* an isolated pair of neutral Rb and Cs atoms, lowest electronic state found, relative to the separate atoms: scalar-relativistic MP2 (remark: not checked against measurements) interaction energy (0.4 Å apart) 5489.9 eV, interaction energy (0.45 Å apart) 3914.4 eV, interaction energy (0.5 Å apart) 2901.9 eV, interaction energy (0.6 Å apart) 1698.9 eV, interaction energy (0.7 Å apart) 1017.2 eV, interaction energy (0.8 Å apart) 623.0 eV
* pair of neutral O and Y atoms in vacuum, lowest-lying state found, measured from the free-atom dissociation limit: scalar-relativistic ωB97M-V (remark: not checked against measurements) interaction energy (0.45 Å apart) 884.4 eV, interaction energy (0.5 Å apart) 658.9 eV, interaction energy (0.6 Å apart) 381.8 eV, interaction energy (0.7 Å apart) 221.0 eV, interaction energy (0.8 Å apart) 125.9 eV, interaction energy (0.9 Å apart) 70.44 eV